First-principles data

r2SCAN on HSE06 geometries predicts that interstitial Fe next to interstitial H in diamond cubic Si (Fd-3m) (charge +2, spin 3/2, about Cs symmetry, nucleus: Si with 4 Si at 2.35 to 2.39 Å and 1 Fe at 2.81 Å, 2.81 Å from the atom with the most spin) (remark: the isotropic part lacks core polarization) has a ²⁹Si isotropic hyperfine coupling constant of -3.83 MHz and an anisotropic part b of the silicon-29 hyperfine interaction (where A∥ = a + 2b) of 0.82 MHz.
DD-PBE0 on HSE06 geometries predicts that a silicon antisite on the carbon site neighboring the carbon vacancy in 4H-SiC (4H polytype, charge +1, spin 1/2, on the quasi-cubic site of C and the quasi-cubic site of C, about C1 symmetry, nucleus: Si with 2 C at 1.89 Å and 2 Si at 2.20 to 2.56 Å, 3.2 Å from the atom with the most spin) (remark: the isotropic part lacks core polarization) has a ²⁹Si isotropic hyperfine coupling constant of -187 MHz and an anisotropic part b of the silicon-29 hyperfine interaction (where A∥ = a + 2b) of -10.3 MHz.